Simulation summary

## AgAu2Pb (Cmc21), -1.5% biaxial strain in the (100) plane
DFT (r2SCAN) results
remark: doubtful
average DOS within approximately ±0.2 eV of the Fermi level: 0.368 states/eV per atom

## UPd2Ge2 (I4/mmm)
DFT (r2SCAN) results
remark: not the ground state; doubtful
E_form: -0.6 eV/atom

## TiS3 (P21/m), +1.8% shear strain between [100] and [010]
DFT (LDA) results
strain-induced change in total energy: 0.473 meV atom⁻¹
shear stress component: 0.501 GPa

## palladium ditelluride (#205)
PET-MAD-S 1.6 (machine-learned potential) results
GH: 15.60 GPa
Young's modulus (Voigt–Reuss–Hill average): 43.40 GPa
c11: 83.67 GPa
c12: 57.61 GPa
c44: 17.60 GPa
ν (Hill average): 0.391

## Cu₃Co (#139)
DFT (r2SCAN) results
remark: without LO-TO splitting
top zone-centre optical mode: 265 cm⁻¹

## Pd₅Ni₅Fe₂ (#25), Pmm2 order with 67% unlike pairs
DFT (r2SCAN) results
net spin moment: 1.0 Bohr magnetons per atom

## Al₄GaSc₃N₈ (#8), -2% biaxial strain in the (010) plane
DFT (PBEsol) results
electron band mass: 0.34 m₀

## BeTe (F-43m), -2.4% uniaxial strain along [110]
DFT (LDA) results
V/N: 21 Å³/atom